{"formula": "Lu2W3O12 (lutetium tungstate)", "sg": "R-3c", "xc": "hybrid DFT (HSE06)", "calculated min. direct gap [eV]": 6.26, "calculated Eg (with SOC) [eV]": 6.20}
{"formula": "Ca2BiI", "sg": "C2/c", "xc": "DFT (r2SCAN)", "incompressibility [GPa]": 27}
{"formula": "Ca3Cu3Hf8LuSrTe6Y", "sg": "I4/mmm", "xc": "DFT (PBEsol)", "formation energy per atom [eV atom⁻¹]": -0.84}
{"formula": "BeGeMgO4", "sg": "Pnma", "xc": "r2SCANh", "total magnetic moment per atom [μ_B/atom]": 0.00}